Q: What does HSEsol give for the (100) surface of ZnSe (P42/mnm) (10.3 Å film)?
A: The ionization potential is 6.44 eV.
Experiment gives ZnSe (F-43m) an ionisation energy of 6.82 eV (vacuum-cleaved surface).

Q: What does r²SCAN+SOC give for Sc2W2C3 (110) (C2/m, No. 12) (9.1 Å thick film)?
A: The density of states within about 0.2 eV of the Fermi level is 0.534 states/eV per atom.

Task: estimate the r2SCAN result for the (10-10) surface of Y3NiIn3Sn2 (P-62m) (13.0 Å film).
Answer: density of states within about 0.2 eV of the Fermi level 0.449 states/eV per atom

Q: What does HSE06 give for neutral Cu(i) in In2Al4P5Sb (P3m1, No. 156) (36-atom supercell)?
A: The largest spin moment on one atom is 0.076 μB.

Q: What does PBEsol give for As(Se) in ordered MgSe0.25Te0.75 (R3m, No. 160) (1 of 4 replaced)?
A: The net spin moment of the cell is 1 μB and the largest spin moment on one atom is 0.246 μB.

Q: What does rVV10 give for Nb(Zr) in Tl2ZrBr6 (R-3, No. 148) (1 of 4 replaced)?
A: The calculated widest gap near the Fermi level is 1.444 eV and the calculated gap between filled and empty levels is 0.182 eV.

Task: estimate the r²SCAN+rVV10 result for the (001) surface of orthorhombic CsO4I (Pnma) (7.2 Å film).
Answer: surface energy 0.20 J/m²

Task: estimate the LDA result for neutral V(F) (site 1 of 3) in a sheet of Ge2SnF8 (33-atom supercell).
Answer: net spin moment of the cell 1 μB and largest spin moment on one atom 0.666 μB

Q: What does HISS give for Fe2Pt3Ni (101) (P4/mmm, No. 123) (10.4 Å thick film) (remark: doubtful: the run may have ended in a false, metastable or unconverged electronic or spin state)?
A: The net moment is 1.49 μB per atom.

Task: estimate the r2SCAN result for S(Br) in ThPo2Br2 (C2/m, No. 12) (1 of 12 replaced).
Answer: density of states within about 0.4 eV of the Fermi level 0.185 states/eV per atom

Q: What does SCAN+rVV10 give for Ta3Nb3W2C4 (P3m1, No. 156)?
A: The density of states within about 0.4 eV of the Fermi level is 0.352 states/eV per atom.

Task: estimate the r2SCAN result for neutral S(Mg) in BaMg2S3 (Immm, No. 71) (30-atom supercell, referenced to the pure elements).
Answer: defect formation energy 4.77 eV